DFT results

RPA@PBEsol//r2SCAN+rVV10 gives MoO2Cl2 adsorbed on OH-terminated amorphous HfO2 (6.7 OH nm⁻²) (coverage 0.84 × 10¹⁴ cm⁻², molecular state) (remark: not checked against measurements; one small patch, and a learned potential made the glass) an E_slab+ads − E_slab − E_ads,free of -1.60 eV.